Formula; Case; Functional; Remark; ²H quadrupolar coupling constant (C_Q) [MHz]; Asymmetry parameter of the nuclear quadrupole interaction
a-In–Ga–Zn–O with cation ratio In:Ga:Zn = 1:2:1; "H atom (neighbours In at 1.76 Å (which has 5 O), Ga at 2.06 Å (4 O); nearest O at 2.41 and 2.58 Å) at an O vacancy with two H 2.2 and 4.7 Å away (charge +2; as one H on metal and a hydroxyl; the missing O was bonded to 2 In, 1 Ga and 1 Zn; the metals nearest to the vacant site are Zn at 2.0 Å, Ga at 2.1 Å, In at 2.5 Å, In at 2.9 Å and Ga at 3.2 Å)"; HSE06 on r²SCAN geometries; "such values missed their lab check, which had only other elements; a learned potential made the glass"; 0.048; 0.41
amorphous InGaO_x (In/Ga = 3/1); "H atom (of a hydroxyl; nearest O at 0.972 and 2.37 Å; its O has In at 2.17 Å (which has 6 O), In at 2.20 Å (6 O)) at interstitial H (charge -1; as a hydroxyl; nearest metals In at 2.4 Å, In at 2.6 Å, In at 2.8 Å, In at 2.8 Å and In at 3.5 Å)"; r2SCAN meta-GGA; "such values missed their lab check, which had only other elements; a learned potential made the glass; it may ionize in a larger cell; metals trap two of the electrons, and in HSE06 such forms are almost never as stable as charge +1; includes a lasting rearrangement of the glass"; 0.280; 0.06
amorphous Ga-Zn oxide (Ga:Zn = 1:1); "H atom (neighbours Ga at 1.60 Å (which has 3 O), Zn at 1.77 Å (3 O); nearest O at 2.78 and 2.79 Å) at an O vacancy holding two H (charge +2; as one H on metal and a hydroxyl; the missing O was bonded to 2 Ga and 1 Zn; nearest metals Ga at 1.5 Å, Zn at 2.4 Å, Ga at 2.5 Å, Zn at 3.1 Å and Zn at 3.3 Å)"; HSE06 on r²SCAN geometries; "such values missed their lab check, which had only other elements; a learned potential made the glass"; 0.079; 0.30
a-In–Ga–Zn–O with cation ratio In:Ga:Zn = 10:1:1; "H atom (neighbours Zn at 1.65 Å (which has 3 O), In at 1.99 Å (5 O); nearest O at 2.65 and 2.68 Å) at an O vacancy holding one H (charge -1; as H on metal; the missing O was bonded to 3 In and 1 Zn; nearest metals In at 2.1 Å, In at 2.1 Å, Zn at 2.2 Å, In at 2.6 Å and Zn at 3.7 Å)"; HSE06 on r²SCAN geometries; "such values missed their lab check, which had only other elements; a learned potential made the glass; it may ionize in a larger cell; metals trap two of the electrons, and in HSE06 such forms are almost never as stable as charge +1"; 0.060; 0.39
amorphous InZnO_x (In/Zn = 1/2); "H atom (of a hydroxyl; nearest O at 1.000 and 1.74 Å; its O has Zn at 1.92 Å (which has 4 O), Zn at 2.04 Å (4 O), In at 2.35 Å (6 O)) at interstitial H (charge -1; as a hydroxyl; nearest metals Zn at 2.3 Å, Zn at 2.4 Å, In at 2.8 Å, Zn at 3.0 Å and In at 3.0 Å)"; r2SCAN meta-GGA; "such values missed their lab check, which had only other elements; a learned potential made the glass; it may ionize in a larger cell; metals trap two of the electrons, and in HSE06 such forms are almost never as stable as charge +1"; 0.196; 0.06
amorphous InZnO_x (In/Zn = 2/1); "H atom (of a hydroxyl; nearest O at 0.986 and 1.67 Å; its O has Zn at 1.93 Å (which has 4 O), Zn at 2.19 Å (5 O), In at 2.44 Å (6 O)) at interstitial H (charge -1; as a hydroxyl; nearest metals Zn at 2.5 Å, Zn at 2.6 Å, In at 2.7 Å, In at 2.8 Å and In at 2.9 Å)"; LAK on r²SCAN geometries; "such values missed their lab check, which had only other elements; a learned potential made the glass; metals trap two of the electrons, and in HSE06 such forms are almost never as stable as charge +1; includes a lasting rearrangement of the glass"; 0.220; 0.04
amorphous In-Ga-Zn oxide (In:Ga:Zn = 4:1:1); "H atom (neighbours In at 1.78 Å (which has 4 O), In at 1.93 Å (4 O); nearest O at 2.32 and 2.37 Å; H at 2.16 Å) at an O vacancy holding two H (charge 0; as two H on metals; the missing O was bonded to 3 In; nearest metals In at 2.1 Å, In at 2.2 Å, In at 2.2 Å, In at 3.0 Å and In at 3.4 Å)"; r2SCAN meta-GGA; "such values missed their lab check, which had only other elements; a learned potential made the glass"; 0.077; 0.12
amorphous InGaO_x (In/Ga = 2/1); "H atom (neighbours In at 1.99 Å (which has 4 O), In at 2.11 Å (5 O), In at 2.31 Å (5 O); nearest O at 2.57 and 2.57 Å) at an O vacancy holding one H (charge +1; as H on metal; the missing O was bonded to 4 In; nearest metals In at 2.1 Å, In at 2.1 Å, In at 2.4 Å, In at 2.5 Å and Ga at 3.4 Å)"; HSE06 on r²SCAN geometries; "such values missed their lab check, which had only other elements; a learned potential made the glass"; 0.041; 0.36
a-In–Ga–Zn–O with cation ratio In:Ga:Zn = 2:1:3; "H atom (neighbours Zn at 1.68 Å (which has 3 O), Zn at 1.86 Å (4 O); nearest O at 2.66 and 2.69 Å) at interstitial H (charge -1; as H on metal; nearest metals Zn at 1.7 Å, Zn at 1.9 Å, Zn at 2.5 Å, Zn at 2.8 Å and Zn at 3.1 Å)"; HSE06 on r²SCAN geometries; "such values missed their lab check, which had only other elements; a learned potential made the glass; usually not the lowest form at this charge; includes a lasting rearrangement of the glass"; 0.062; 0.08
amorphous In-Ga-Zn oxide (In:Ga:Zn = 2:1:1); "H atom (neighbours Ga at 1.57 Å (which has 3 O), Ga at 2.02 Å (4 O); nearest O at 2.52 and 2.52 Å) at an O vacancy holding one H (charge -1; as H on metal; the missing O was bonded to 1 In and 2 Ga; nearest metals Ga at 1.9 Å, Ga at 2.0 Å, In at 2.3 Å, In at 3.0 Å and Zn at 3.5 Å)"; r2SCAN meta-GGA; "such values missed their lab check, which had only other elements; a learned potential made the glass; it may ionize in a larger cell; metals trap two of the electrons, and in HSE06 such forms are almost never as stable as charge +1"; 0.085; 0.11
amorphous GaZnO_x (Ga/Zn = 2/1); "H atom (neighbours Ga at 1.54 Å (which has 3 O); nearest O at 2.46 and 2.59 Å) at interstitial H (charge -1; as H on metal; nearest metals Ga at 1.5 Å, Ga at 2.6 Å, Ga at 2.8 Å, Ga at 3.1 Å and Zn at 3.1 Å)"; HSE06 on r²SCAN geometries; "such values missed their lab check, which had only other elements; a learned potential made the glass; usually not the lowest form at this charge; includes a lasting rearrangement of the glass"; 0.083; 0.08
amorphous InGaO_x (In/Ga = 1/5); "H atom (neighbours Ga at 1.58 Å (which has 3 O), In at 2.17 Å (5 O); nearest O at 2.44 and 2.59 Å) at an O vacancy with one H 3.0 Å away (charge -1; as H on metal; the missing O was bonded to 3 Ga; the metals nearest to the vacant site are Ga at 1.4 Å, Ga at 1.7 Å, Ga at 2.2 Å, Ga at 3.5 Å and Ga at 3.5 Å)"; r2SCAN meta-GGA; "such values missed their lab check, which had only other elements; a learned potential made the glass; metals trap two of the electrons, and in HSE06 such forms are almost never as stable as charge +1; includes a lasting rearrangement of the glass"; 0.080; 0.13
a-In–Ga–Zn–O with cation ratio In:Ga:Zn = 1:3:2; "H atom (neighbours Zn at 1.72 Å (which has 3 O), Zn at 1.75 Å (3 O); nearest O at 2.71 and 2.80 Å) at an O vacancy holding two H (charge 0; as two H on metals; the missing O was bonded to 1 Ga and 3 Zn; nearest metals Zn at 1.7 Å, Zn at 2.0 Å, Ga at 2.3 Å, Zn at 2.9 Å and Ga at 3.2 Å)"; LAK on r²SCAN geometries; "such values missed their lab check, which had only other elements; a learned potential made the glass"; -0.040; 0.85
amorphous InGaZnO₄; "H atom (neighbours Ga at 1.56 Å (which has 3 O); nearest O at 2.62 and 2.65 Å) at an O vacancy holding one H (charge -1; as H on metal; the missing O was bonded to 1 In, 2 Ga and 1 Zn; nearest metals Ga at 1.5 Å, Zn at 1.7 Å, In at 2.4 Å, Ga at 2.5 Å and Ga at 2.9 Å)"; HSE06 on r²SCAN geometries; "such values missed their lab check, which had only other elements; a learned potential made the glass; it may ionize in a larger cell; metals trap two of the electrons, and in HSE06 such forms are almost never as stable as charge +1"; 0.077; 0.04
amorphous InGaO_x (In/Ga = 1/1); "H atom (neighbours In at 1.68 Å (which has 3 O); nearest O at 2.53 and 2.63 Å) at interstitial H (charge -1; as H on metal; nearest metals In at 1.7 Å, Ga at 2.7 Å, In at 2.8 Å, Ga at 2.8 Å and Ga at 3.4 Å)"; HSE06 on r²SCAN geometries; "such values missed their lab check, which had only other elements; a learned potential made the glass; usually not the lowest form at this charge"; 0.077; 0.01